Simulation summary

## elementary step CH₃N* + * → CH₂N* + H* on Mo(111)
harmonic transition-state theory on RPBE//rev-vdW-DF2 results
log10(k1/s⁻¹), forward step, T = 200 °C: 8.0
log10(k1/s⁻¹), forward step, T = 300 °C: 8.7
log10(k1/s⁻¹), forward step, T = 400 °C: 9.2
log10 of the reverse rate constant in s⁻¹ at 300 °C, per site at unit coverages: 6.3

## surface reaction CoH(PF₃)₄_ads → Co(PF₃)₄_ads + H_ads on CoSi(100), Co/Si termination
optB88-vdW//rev-vdW-DF2 results
remark: this method puts whole depositions too far uphill
ΔE_rxn (species adsorbed separately): -0.12 eV

## diamond (C), interstitial zinc (Znᵢ), neutral charge state, defect density 1×10²⁰ cm⁻³
r2SCAN + T-matrix and Boltzmann transport results
remark: this method missed its lab check
average rate of phonon scattering by defects at 4 THz: 3.0 ns⁻¹
average rate of phonon scattering by defects at 6 THz: 64 ns⁻¹
average rate of phonon scattering by defects at 8 THz: 610 ns⁻¹
average rate of phonon scattering by defects at 12 THz: 190 ns⁻¹
average rate of phonon scattering by defects at 16 THz: 200 ns⁻¹
average rate of phonon scattering by defects at 24 THz: 160 ns⁻¹

## amorphous InGaZnO4 of low density (4.75 g/cm³), Ga atom (bonded to 5 O; 3.94 Å from the defect) at interstitial H (charge -1; as a hydroxyl; nearest metals Ga at 2.4 Å, Zn at 2.6 Å, In at 2.6 Å, Ga at 3.0 Å and Ga at 3.1 Å)
HSE06 on r2SCAN geometries results
remark: such values missed their lab check; a learned potential made the glass; metals trap two of the electrons, and in HSE06 such forms are almost never as stable as charge +1; includes a lasting rearrangement of the glass
nuclear quadrupole coupling constant C_Q of ⁷¹Ga: -8.7 MHz

## gas-phase dissociation SiBr(OMe)3 → SiBr(OMe)2 + OCH3
r2SCAN-D4//ωB97X-D3(BJ) results
remark: not checked against measurements
ΔE_diss(0 K): 4.81 eV

## 4-atom Cu cluster on bare hexagonal La2O3(0001), most stable configuration found, no reaction with the surface
HSE06+D3(BJ)//r2SCAN+rVV10 results
remark: the same calculation in r2SCAN+rVV10 missed its lab check
energy per atom to break the cluster up completely into isolated adatoms on the surface: 1.10 eV
energy released per atom on forming the adsorbed cluster from free gas-phase atoms (positive if exothermic): 2.21 eV
E_frag (2 + 2 atoms, fragments adsorbed): 1.31 eV

## [In(CH₃N₅)(OH)(H₂O)₄]2+ cation in aqueous media, octahedral, singlet, ligand bound by 1 ring N, protonated at ring N; ligand, in any protonation state: 5-aminotetrazolate
ωB97M-V/SMD//B3LYP-D4 with no outer waters results
energy of the highest occupied molecular orbital: -9.763 eV
E(LUMO) (may correspond to a diffuse state): 0.042 eV
ΔE_solv (continuum model): -901.5 kJ/mol
magnitude of the dipole moment with the center of mass as origin: 9.35 D

## aqueous In(OH)₂(H₂O)-OIn(OH)₂(H₂O) + Cl⁻ reaction (In–O cleavage, In₂O₃ cluster model), 3 additional explicit water molecules, 1 M etchant, pathway in which the metal first binds the incoming group
LC-ωPBE-D3(BJ)/SMD//B3LYP-D4 results
remark: this method missed its lab check; the metal has fewer neighbors than in many solids, so may react far more easily than its film; the metal may hold too few waters; ωB97M-V's barriers on metals are below measured ones; forms with a further bridge, which can be much lower, were left out
Gibbs free energy of activation ΔG‡ at 25 °C for the greatest climb from the reactants or any previously reached minimum: 40.6 kJ/mol
lg(k/s⁻¹) per bond from Eyring theory at 25 °C and c(etchant) = 1 mol/L: 5.7

## V_O defect in the interface region of a-Al₂O₃ on a-InGaZnO₄, 2.4 Å into the amorphous InGaZnO4 from interface 1, total charge +2, reaction: H in the O vacancy + H on a nearby anion → the vacancy + H2
HISS results
remark: one path at one site in one model; not checked against measurements
barrier height for the reverse reaction: 0.34 eV

## a-InGaZnO (In:Ga:Zn = 2:3:1), In atom (bonded to 6 O; 3.66 Å from the defect) at an O vacancy holding one H (charge +1; as H on metal; the missing O was bonded to 1 In and 2 Ga; nearest metals Ga at 1.7 Å, In at 2.0 Å, Ga at 2.8 Å, Ga at 2.9 Å and Ga at 3.3 Å)
LAK on r2SCAN geometries results
remark: such values missed their lab check, which had only other elements; a learned potential made the glass
¹¹⁵In NQCC (C_Q): 348 MHz

## rutile SnO₂, oxygen vacancy defect (VO), charge 0, atom: O with 3 Sn at 2.07 to 2.08 Å, 2.9 Å from the defect
r²SCAN results
remark: the vacancy's electrons may be shared out unevenly
O Bader charge q (ground state): -1.28 e
shift in the QTAIM atomic charge of O from its value in the defect-free crystal: 0.01 e

## chlorinated monoclinic HfO2(-111), with 2.3 terminal Cl and 6.9 bridging Cl per nm², bis(ethylcyclopentadienyl)ruthenium adsorbed, 1.31 nm² cell
transition-state theory on rev-vdW-DF2//r2SCAN+rVV10 results
remark: not checked against measurements; includes the strain of a crowded layer
Arrhenius desorption activation energy of the intact molecule at 250 °C: 0.52 eV
log10 k_des (k_des in s⁻¹) for desorption of the intact molecule at 150 °C: 11.2
log10 k_des (k_des in s⁻¹) for desorption of the intact molecule at 250 °C: 12.4

## a-InGaZnO (In:Ga:Zn = 1:3:2), O atom (bonded to 2 Ga and 1 Zn; 2.67 Å from the defect) at an O vacancy holding one H (charge -1; as H on metal; the missing O was bonded to 2 In and 1 Ga; nearest metals In at 1.4 Å, In at 1.8 Å, Ga at 2.3 Å, Zn at 3.4 Å and Zn at 3.4 Å)
LAK on r2SCAN geometries results
remark: such values missed their lab check; a learned potential made the glass; metals trap two of the electrons, and in HSE06 such forms are almost never as stable as charge +1
oxygen-17 quadrupolar coupling C_Q: 4.94 MHz

## gas-phase dissociative electron attachment e⁻ + ZrCp(NMe2) → ZrCp⁻ + NMe2
ωB97M-V//ωB97X-D3(BJ) results
remark: not checked against measurements; spin-contaminated
thermodynamic threshold (T = 0 K): 3.17 eV

## α-Al₂O₃(0001)-supported Mo_3 cluster (bare support), most stable three-dimensional or standing geometry
r2SCAN+rVV10 results
minimum Mo–Mo distance within the cluster: 2.16 Å
nearest-neighbour distance to surface O: 2.06 Å
Q_Bader of the cluster: 0.29 e
μ_spin(cluster), Hirshfeld: 0.0 Bohr magnetons
cluster–support adhesion energy, E_adh (gas-phase cluster fixed in the adsorbed geometry as reference, positive for binding): 4.77 eV

## free pair of neutral chlorine and tantalum atoms, lowest state found, E(AB) − E(A) − E(B)
scalar-relativistic ωB97M-V results
remark: not checked against measurements
energy relative to the separated atoms at R = 0.7 Å: 545.1 eV
energy relative to the separated atoms at R = 0.8 Å: 334.4 eV
energy relative to the separated atoms at R = 0.9 Å: 207.4 eV

## amorphous In-Ga-Zn oxide (In:Ga:Zn = 3:2:1), O atom (bonded to 2 In and 1 Ga; 3.01 Å from the defect) at an O vacancy (charge +2; the missing O was bonded to 2 In, 1 Ga and 1 Zn; nearest metals Zn at 2.5 Å, In at 2.8 Å, Ga at 2.8 Å, In at 3.3 Å and In at 3.5 Å)
r²SCAN results
remark: such values missed their lab check; a learned potential made the glass; includes a lasting rearrangement of the glass
oxygen-17 quadrupolar coupling C_Q: 5.28 MHz
electric field gradient asymmetry parameter: 0.68

## Br atom elimination from SnF₃Br upon gas-phase electron capture to leave the SnF₃⁻ anion
r2SCAN-D4//ωB97X-D3(BJ) results
remark: not checked against measurements
thermodynamic threshold (T = 0 K): -0.96 eV

## Ni substituting for one Si atom at a depth of 0.5 Å in Si-terminated tetragonal MoSi₂(112)
RPBE on rescaled rev-vdW-DF2 geometries results
remark: the same calculation in rev-vdW-DF2 missed its lab check on pure metals; metastable, as a structure with a displaced host atom lies lower
E_sub (Ni replacing Si, vs. solid Si and FM solid Ni): 0.16 eV
segregation energy relative to the equivalent site 4.4 Å below the surface (negative if this site is favored): -1.55 eV

## oxygen vacancy (V_O) close to the interface between amorphous SiO₂ and amorphous InGaZnO₄ (model 2), 0.5 Å into the amorphous InGaZnO4 from interface 2, total charge +2, reaction: H in the O vacancy + H on a nearby anion → the vacancy + H2
r2SCAN + harmonic transition-state theory results
remark: one path at one site in one model; an end point may not be fully relaxed; more than one step, with one saddle converged; only H's modes are counted; no tunnelling; not checked against measurements
ratio of forward rate constants for H and D, kf(H)/kf(D), at 125 °C: 3.3
ratio of forward rate constants for H and D, kf(H)/kf(D), at 400 °C: 1.9
kinetic isotope effect on the reverse rate constant, kH/kD, at 125 °C: 1.4
kinetic isotope effect on the reverse rate constant, kH/kD, at 400 °C: 1.4

## amorphous indium-zinc oxide (1:3 In:Zn), Zn atom (bonded to 4 O; 1.88 Å from the defect) at an O vacancy (charge +2; the missing O was bonded to 1 In and 3 Zn; nearest metals Zn at 1.9 Å, In at 2.6 Å, Zn at 2.7 Å, Zn at 2.7 Å and Zn at 3.1 Å)
LAK on r2SCAN geometries results
remark: such values missed their lab check; a learned potential made the glass; the sign means little, as η is near 1
⁶⁷Zn quadrupole coupling C_Q (eQV_zz/h): 12.2 MHz

## SiH3(NMe2) adsorbed on bare In0.5Ga0.5As(110), coverage 0.69 per nm², intact
r2SCAN+rVV10 results
remark: this method missed its lab check; the alloy is an ordered stand-in
E_ads (negative for stable adsorption): -1.02 eV

## bare RuAl(110), Cl atom (in Cl3MoO; bonded to Mo) of reacted MoOCl4 (split into Cl3MoO (on Al and Ru) and Cl (on Al and Ru)), coverage 1.00 per nm²
r2SCAN on r2SCAN+rVV10 geometries results
remark: other products may be lower
ground-state QTAIM charge of Cl: -0.53 e
Bader charge on Cl in the core-hole state, including the charge of the hole: 0.03 e
adsorbate Bader electron gain in the core-hole state (overstates charge transfer): 0.81

## As₂Se₃ in C2/m, interstitial tungsten (Wᵢ), dopant-favourable growth limit, μ_W − μ_W(elemental) = -1.43 eV
r2SCAN+rVV10 with HSE06 band edges results
remark: a lower state may be missing; an unsure finite-size correction; not checked against measurements
defect formation energy ΔHD,q (q = +5, EF = EV): 1.00 eV

## added Cu atom in a-Si₂N₂O, defect charge +2, EF at mid-gap, mean over cells (lowest-energy site in each)
r²SCAN results
remark: not checked against measurements; a learned potential made the glass; the guest binds to a flaw of the glass in some cells; the glass settled further in some cells
solution energy with bulk copper as the reference state: 4.14 eV
solution energy relative to a free Cu atom: 0.24 eV

## NH₃-assisted Si-O hydrolysis step in aqueous etching of SiO₂ (modeled by the Si(OSiH₃)₂(OH)-OSiH₃ cluster), 3 added explicit waters, c(etchant) = 1 mol/L, along the associative path
r2SCAN-D4/SMD//B3LYP-D4 results
remark: this method missed its lab check
G_rel of the reactant complex (RC) at 25 °C, with the infinitely separated reactants set to zero: 5.3 kJ/mol
relative Gibbs energy of TS1 (Si-O bond forming and H transfer, 25 °C, separated reactants taken as zero): 45.6 kJ/mol
ΔG(INT) vs. separated reactants (adduct, 25 °C): 26.6 kJ/mol
G(TS2) − G(separated reactants) for the Si–O bond-breaking step at 25 °C: 48.8 kJ/mol
ΔGPC relative to isolated reactants (T = 25 °C): 5.1 kJ/mol

## amorphous gallium-zinc oxide (1:2 Ga:Zn), Ga atom (neighbours O at 1.88, 1.89, 1.94 and 2.30 Å; H at 1.66 Å; nearest metal Zn at 2.96 Å; 1.66 Å from the defect) at an O vacancy holding one H (charge 0; as H on metal; the missing O was bonded to 2 Ga and 1 Zn; nearest metals Zn at 1.9 Å, Ga at 2.0 Å, Ga at 2.0 Å, Zn at 2.5 Å and Ga at 3.3 Å)
HSE06 on r2SCAN geometries results
remark: not checked against measurements; a learned potential made the glass; it may ionize in a larger cell; this method's Ga and In couplings were 30 to 70% too small in two measured radicals; the isotropic part lacks core polarization; this form is never the stable one in HSE06
isotropic hyperfine parameter for ⁶⁹Ga: 419 MHz
⁶⁹Ga hyperfine tensor eigenvalue closest to zero: 407 MHz
intermediate-magnitude ⁶⁹Ga A-tensor principal component: 407 MHz
⁶⁹Ga hyperfine tensor eigenvalue of greatest magnitude: 444 MHz

## AlN(10-10), with one NH2 on each top Al and one H on each top N, reaction N-AlMe(OiPr)* + NH2 → N-AlMe(OCMe2)* + NH3 (hydrogen abstraction by a radical; following N-H* + AlMe2(OiPr) → N-AlMe(OiPr)* + CH4; the grafted Al is bonded to one N and one NH2 of the surface), 0.93 nm² cell
r2SCAN+rVV10 results
outward dipole moment change Δμ per cell after the reaction step, relative to the surface before it, excluding any gas-phase product: -0.08 e Å

## initially clean w-ZnO(10-10) after exchanging 0.7 O per nm² for 2 Cl each, reaction O(surface) + Cl2(g) → 2 Cl(surface) + 1/2 O2(g), surface area of 1.34 nm² per cell
r2SCAN+rVV10 results
remark: not checked against measurements
mean reaction energy between zero coverage and this coverage: -1.96 eV

## H_i point defect near the interface of a-HfO₂ on a-Al₂O₃, distance to interface 2 = 0.3 Å, in a-Al₂O₃, CN(O) = 1 at q = +1, CN(Hf) = 2 at q = -1, EF - E_VBM(a-HfO₂) = 0, μ referenced to H₂ molecules
HSE06 results
remark: one site in one model; not checked against measurements
E_form(q = 0): 2.42 eV

## clean (110) surface of tungsten, reaction [CH3S]* + Hf(NMe2)4 → NMe2* + [CH3S]Hf(NMe2)3 (Hf(NMe2)4 = tetrakis(dimethylamido)hafnium) at a full inhibitor layer of methanethiol (bound by MeSH → CH3S* + ½ H2; 8.1 per nm²), 10 Pa gas pressure, 1.48 nm² cell
transition-state theory on r2SCAN+rVV10 results
remark: not checked against measurements; from a constrained structure, not a true saddle; the final products' energy is unknown; with estimated vibrations
log10(r_net / s⁻¹) per site at 150 °C, competing reactions neglected: -62.3
log10(r_net / s⁻¹) per site at 250 °C, competing reactions neglected: -51.7
log10(r_net / s⁻¹) per site at 350 °C, competing reactions neglected: -44.5

## electron-impact fragmentation of HfH₂F gas into the cation HfHF⁺ and the atomic anion H⁻
B2GP-PLYP-D3(BJ)//ωB97X-D3(BJ) results
remark: not checked against measurements; a structure keeps a stray imaginary mode
thermodynamic threshold (T = 0 K): 9.78 eV